First-principles data

Calculations on C$_4$N$_4$Te (P2$_1$2$_1$2$_1$, #19) with HSE06 yield a calculated direct band gap of 2.25 eV and a calculated E$_{gap}$ with SO coupling of 2.26 eV.